Computed values

compound & symmetry & system & functional & remark & result \\
\hline
intermetallic Zr$_{2}$PdZn$_{2}$ & P4/mbm, #127 & - & PBEsol & - & density of states within about 0.2 eV of the Fermi energy 0.775 states/eV per atom \\
magnesium cadmium mercury telluride (MgCdHg$_{2}$Te$_{4}$) & R3m, #160 & (11$\bar{2}$0) surface plane, 9.2 Å thin film & HSE06 & - & calculated band-gap energy 1.81 eV \\
intermetallic Li$_{4}$Rh$_{2}$AlGa & P$\bar{4}$m2, #115 & - & RPA@r2SCAN & - & ΔE$_{mix}$ vs. F$\bar{4}$3m Li$_{2}$RhGa and F$\bar{4}$3m Li$_{2}$RhAl -2.618 meV per atom \\
zirconium selenide (ZrSe$_{3}$) & P2$_{1}$/m, #11 & Cu$_{Zr}$, substituted fraction x = 1/8 & r2SCAN+rVV10 & - & substitutional energy 6.02 eV \\
K$_{2}$Pb$_{2}$Ge$_{2}$O$_{7}$ & P$\bar{3}$, #147 & (10$\bar{1}$0) surface plane, 10.0 Å thin film & LDA & - & calculated minimum direct energy gap 2.413 eV \\
potassium sodium iodide (K$_{3}$Na$_{2}$I$_{5}$) & Immm, #71 & (100) surface plane, 9.5 Å thin film & PBEsol & - & electron affinity 2.09 eV \\
intermetallic YPtGa$_{4}$ & Cmcm, #63 & (110) surface plane, 8.1 Å thin film & r2SCAN & - & density of states within about 0.2 eV of the Fermi energy 0.445 states/eV per atom \\
Ca4BiTe2Br & I4/mmm & - & PET-OMAD-S (machine-learned potential) & - & elastic tensor component C$_{44}$ 16.29 GPa; polycrystalline Poisson's ratio ν (Hill average) 0.247; longitudinal wave velocity of the polycrystalline aggregate 3.776 km/s; transverse elastic wave velocity in the polycrystal 2.189 km/s; elastic-constant Debye temperature T$_{D}$ 230.2 K \\
SrLaAsSe & R3m & P substituting for Se, 1 in 7 & r2SCAN0 & doubtful & total magnetic moment per cell 1 Bohr magnetons \\
Ca3ScAu4 & P4/mmm & Ga substituting for Au (14-fold site), 1 in 16 & SG4 & doubtful & density of states within about 0.4 eV of the Fermi energy 0.580 states/eV per atom \\
intermetallic FeCo$_{3}$Ni$_{8}$ & P$\bar{3}$1m, #162 & - & PET-OMat-S (machine-learned potential) & without LO-TO splitting & highest optical phonon frequency at Γ 287 cm⁻¹ \\
zinc rhenium oxide (ZnRe$_{2}$O$_{8}$) & P$\bar{3}$m1, #164 & isolated sheet, number of layers: 1 & LDA & - & electron affinity 4.94 eV \\
NaO$_{2}$Br & P2$_{1}$/c, #14 & Cl$_{Br}$, dopant: Cl, 25% & HSE06 & - & calculated largest energy gap near the Fermi level 3.741 eV; calculated HOMO-LUMO gap 3.741 eV \\
Y$_{4}$GeBi$_{2}$Te & P2/m, #10 & Sb$_{Te}$, substituted fraction x = 1/4 & r2SCAN & - & substitutional energy 0.82 eV \\
iron aluminum silicide (Fe$_{2}$AlSi) & P4/mmm, #123 & (110) surface plane, 11.8 Å thin film & PBEsol & - & total magnetic moment per atom 0.29 μB/atom \\
TiCuGeSi & P4/nmm, #129 & (100) surface plane, 5.4 Å thin film & HSE06 & - & calculated band-gap energy 0.00 eV \\